Simulation summary

| crystal | space group | theory | remark | result |
|---|---|---|---|---|
| Sc4FeSe | Pnma | r2SCAN | - | largest atomic moment 2.24 μB; magnetisation 0.00 T; size of the spin polarisation at Fermi level 0.00 %; lead of parallel spins over the best other order -44 meV per magnetic atom |
| scandium manganese silicide ScMn2Si | C2 | r2SCAN | - | largest atomic moment 3.07 μB; magnetisation 0.00 T; size of the spin polarisation at Fermi level 0.00 %; lead of parallel spins over the best other order -38 meV per magnetic atom |
| Li12AgTi5Si6O29 | Cmm2 | r2SCAN | the magnetic order is undecided | largest atomic moment 0.46 μB; magnetisation 0.02 T; lead of parallel spins over the best other order -1 meV per magnetic atom |
| scandium vanadium telluride Sc2VTe5 | C2/m | r2SCAN+rVV10 | the magnetic order is undecided | largest atomic moment 1.74 μB; magnetisation 0.07 T; size of the spin polarisation at Fermi level 46 %; lead of parallel spins over the best other order 2 meV per magnetic atom |
| CuMn(CO3)2 | P2/c | r2SCAN+U | - | largest atomic moment 4.27 μB; magnetisation 0.00 T; lead of parallel spins over the best other order -11 meV per magnetic atom |
| strontium iridium oxide SrIrO4 | P-1 | r2SCAN | - | largest atomic moment 0.86 μB; magnetisation 0.00 T; lead of parallel spins over the best other order -246.1 meV per magnetic atom |
| strontium chromium ruthenium oxide Sr2CrRuO6 | R-3 | r2SCAN | - | largest atomic moment 2.15 μB; magnetisation 0.00 T; lead of parallel spins over the best other order -287 meV per magnetic atom |
| nickel gallium telluride NiGaTe2 | Pc | r2SCAN+rVV10 | - | largest atomic moment 0.94 μB; magnetisation 0.00 T; size of the spin polarisation at Fermi level 0.00 % |
| aluminum molybdenum oxide Al2Mo4O9 | P-3c1 | HSE06 | - | largest atomic moment 1.27 μB; magnetisation 0.00 T |
| V-W-Cu compound V3W5Cu2 | P4/mmm | r2SCAN | - | largest atomic moment 0.57 μB; magnetisation 0.00 T; size of the spin polarisation at Fermi level 0.00 %; lead of parallel spins over the best other order -6 meV per magnetic atom |
| Co-Ni compound Co5Ni3 | Pn-3m | r2SCAN | - | largest atomic moment 2.09 μB; magnetisation 1.57 T; size of the spin polarisation at Fermi level 71 %; lead of parallel spins over the best other order 112 meV per magnetic atom |
| lanthanum iron rhodium telluride La2FeRhTe6 | P21/m | r2SCAN+rVV10 | the magnetic order is undecided | largest atomic moment 3.19 μB; magnetisation 0.00 T; size of the spin polarisation at Fermi level 0.00 %; lead of parallel spins over the best other order -4 meV per magnetic atom |